Computed values

crystal & symmetry & functional & result \\
\hline
rhombohedral NbCuS3 & #161 & MACE-MPA-0+D3(BJ) (machine-learned potential) & c11 57.77 GPa; c12 124.7 GPa; c13 57.26 GPa; c33 111.6 GPa; c44 -165.6 GPa \\
Hf2SnSiO8 & I-4m2 & LDA & calculated electronic band gap 3.23 eV \\
trigonal CuAuBr2 & #156 & PET-OMat-S (machine-learned potential) & ΔE_f -0.15 eV per atom \\
Sr2NbSnO6 & P4/mmm & SevenNet-l3i5 (machine-learned potential) & mean atomic volume 13.9 Å^3/atom \\